{"formula": "α-quartz SiO2(10-10) with 7.6 vicinal silanols per nm²", "case": "band of the O-H stretch of hydrogen-bonded OH bonded to Si (5 modes per cell), 1.3 nm² surface cell", "xc": "GGA-PBEsol", "remark": "not checked against measurements; rough, from few k-points", "IIR per cell (in-plane, x + y) [km/mol]": 11000}
{"formula": "wurtzite aluminum nitride", "sg": "P63mc", "case": "Sn_{Al}, charge state -1, free-carrier scattering neglected, defect concentration 1 × 10²⁰ cm⁻³", "xc": "PBEsol (partly with r2SCAN force constants) + T-matrix and Boltzmann transport", "remark": "the same calculation in r2SCAN missed its lab check on dopants that give free carriers; the defect's scattering is probably a little low", "average rate of phonon scattering by defects at 2 THz [ns⁻¹]": 120, "average rate of phonon scattering by defects at 3 THz [ns⁻¹]": 85, "average rate of phonon scattering by defects at 4 THz [ns⁻¹]": 190, "average rate of phonon scattering by defects at 6 THz [ns⁻¹]": 120, "average rate of phonon scattering by defects at 8 THz [ns⁻¹]": 140, "average rate of phonon scattering by defects at 12 THz [ns⁻¹]": 150}
{"formula": "Cu(110) with adsorbed H2S and no other surface species or termination layer", "case": "adsorbed without dissociation, 0.93/nm²", "xc": "RPBE", "length of the shortest adsorbate-to-surface S-Cu bond [Å]": 2.40}
{"formula": "gas-phase dissociative electron attachment e⁻ + Al(C5Me5)Me2 → Al(C5Me5)Me + CH3⁻", "xc": "B2GP-PLYP-D3(BJ)//ωB97X-D3(BJ)", "remark": "not checked against measurements", "thermodynamic energy threshold E_thr at 0 K [eV]": 3.27}
{"formula": "gas-phase reaction SiH3Et → SiH2Et + H", "xc": "a collision-limit estimate on ωB97M-V//PBE0-D3(BJ)", "remark": "not checked against measurements", "upper limit of log10 k∞ (k∞ in s⁻¹) at 200 °C": -26.3, "upper limit of log10 k∞ (k∞ in s⁻¹) at 300 °C": -18.7, "upper limit of log10 k∞ (k∞ in s⁻¹) at 400 °C": -13.4}
{"formula": "a-In–Ga–Zn–O with cation ratio In:Ga:Zn = 10:1:1", "case": "In atom (neighbours O at 2.01, 2.05, 2.08, 2.26 and 2.34 Å; nearest metal In at 3.27 Å; 2.51 Å from the defect) at an O vacancy (charge +2; the missing O was bonded to 3 In and 1 Zn; nearest metals In at 2.5 Å, In at 2.5 Å, In at 2.6 Å, Zn at 2.7 Å and In at 3.3 Å)", "xc": "LAK on r2SCAN geometries", "remark": "such values missed their lab check, which had only other elements; a learned potential made the glass; the sign means little, as η is near 1", "¹¹⁵In NQCC (C_Q) [MHz]": -270, "asymmetry parameter η of the electric field gradient tensor": 0.98}
{"formula": "CuAl2", "sg": "I4/mcm", "case": "interstitial O", "xc": "RPBE", "remark": "not checked against measurements", "ΔEf relative to the most stable O site (Cu-rich limit set by E_f = 0 for a native defect) [eV]": 0.00, "ΔEf relative to the most stable O site (Al-rich limit set by E_f = 0 for a native defect) [eV]": 0.00, "formation energy relative to the most stable O site, at the midpoint of the chemical potential range [eV]": 0.00}
{"formula": "a-In–Ga–Zn–O with cation ratio In:Ga:Zn = 2:3:1", "case": "Ga atom (neighbours O at 1.80, 1.85 and 1.86 Å; H at 1.63 Å; nearest metal Ga at 3.07 Å; 1.63 Å from the defect) at an O vacancy holding one H (charge 0; as H on metal; the missing O was bonded to 1 In and 2 Ga; nearest metals Ga at 1.9 Å, In at 1.9 Å, Ga at 2.1 Å, Ga at 3.1 Å and Ga at 3.6 Å)", "xc": "HSE06 on r2SCAN geometries", "remark": "not checked against measurements; a learned potential made the glass; this method's Ga and In couplings were 30 to 70% too small in two measured radicals; the isotropic part lacks core polarization; this form is never the stable one in HSE06", "isotropic hyperfine coupling a_iso of gallium-69 [MHz]": 682, "⁶⁹Ga hyperfine tensor principal component with the smallest absolute value [MHz]": 648, "principal ⁶⁹Ga HFCC (middle in magnitude) [MHz]": 649, "gallium-69 principal hyperfine parameter A of largest magnitude [MHz]": 748}
{"formula": "aqueous half-reaction [PtCl2(OH)2(H2O)2] + 2 H⁺ + 2 e⁻ ⇌ [PtCl2(H2O)2] + 2 H2O", "xc": "r2SCAN-D4/SMD//B3LYP-D4 with no outer waters", "remark": "the same calculation in ωB97M-V/SMD missed its lab check; the method's mean absolute error on like measurements is 0.26 V", "E⁰ vs. standard hydrogen electrode [V]": 0.90}
{"formula": "wurtzite gallium nitride", "sg": "P63mc", "case": "O_{N}–Li_{Ga} complex, most favourable atomic arrangement for each defect charge", "xc": "HSE", "remark": "not checked against measurements", "Fermi level above EV at which the stable charge state changes between +1 and 0, for a hydrostatic volume change of -1.5% [eV]": 0.158, "Fermi level above EV at which the stable charge state changes between +1 and 0, for a hydrostatic volume change of +1.5% [eV]": 0.212, "thermodynamic transition level ε(+1/0) relative to the valence band maximum under -2% biaxial strain in the (001) plane [eV]": 0.110, "thermodynamic transition level ε(+1/0) relative to the valence band maximum under +2% biaxial strain in the (001) plane [eV]": 0.149, "(+1/0) charge transition level above the VBM at -1% strain under uniaxial stress along [100], most favorable defect orientation [eV]": 0.163, "(+1/0) charge transition level above the VBM at +1% strain under uniaxial stress along [100], most favorable defect orientation [eV]": 0.183}
{"formula": "reaction Ti(CH3CH(CH3)O)(CH3C(CH3)O)* → Ti(CH3CH(CH3)O)* + CH3C(CH3)O* on Si-terminated C54-TiSi2(111)", "xc": "harmonic transition-state theory on rev-vdW-DF2", "remark": "this method missed its lab check on barriers; the barrier may be too low, as DFT didn't follow the whole path", "log10 k_fwd (s⁻¹) at 200 °C": 4.4, "log10 k_fwd (s⁻¹) at 300 °C": 6.0, "log10 k_fwd (s⁻¹) at 400 °C": 7.1, "log10 of the reverse rate coefficient in s⁻¹ per surface site at 300 °C, for unit coverages of the reacting species": 8.1}
{"formula": "a-In–Ga–Zn–O with cation ratio In:Ga:Zn = 4:2:3", "case": "O atom (bonded to 2 In, 1 Ga and 1 Zn; 3.46 Å from the defect) at an O vacancy (charge +2; the missing O was bonded to 3 In; nearest metals In at 2.3 Å, In at 2.4 Å, In at 2.7 Å, Ga at 3.0 Å and Zn at 3.1 Å)", "xc": "LAK on r2SCAN geometries", "remark": "such values missed their lab check; a learned potential made the glass; includes a lasting rearrangement of the glass", "NQCC C_Q for ¹⁷O [MHz]": -2.85}
{"formula": "polar dissociation of an isolated HfOBr2 molecule to HfBr2⁺ and O⁻ by electron impact", "xc": "PBE0-D3(BJ)//ωB97X-D3(BJ)", "remark": "not checked against measurements", "thermodynamic energy threshold E_thr at 0 K [eV]": 13.15}
{"formula": "sinoite (disilicon dinitride oxide)", "case": "v_{N}–O_{N} complex, charge -2, atom: Si with 1 O at 1.67 Å, 2 N at 1.75 to 1.81 Å and 1 Si at 2.36 Å, 2.7 Å from the defect", "xc": "r²SCAN", "remark": "the vacancy's electrons may be shared out unevenly", "QTAIM atomic charge of Si in the ground state [e]": 1.83, "change in Si Bader charge relative to the perfect crystal [e]": -1.30}
{"formula": "the gas-phase dissociation SiH2(SH)⁺ → SiH2 + SH⁺", "xc": "ωB97M-V//ωB97X-D3(BJ)", "remark": "not checked against measurements", "reaction energy for dissociation at 0 K [eV]": 5.94}
{"formula": "aqueous conversion of [MoOF3(OH)2]²⁻ (octahedral, doublet) to [MoO2F3]²⁻ (trigonal bipyramidal, doublet)", "case": "equation balanced using liquid H2O", "xc": "LC-ωPBE-D3(BJ)/SMD//B3LYP-D4 with no outer waters", "remark": "not checked against measurements", "standard-state Gibbs free energy change (25 °C) [kJ mol⁻¹]": 16.7}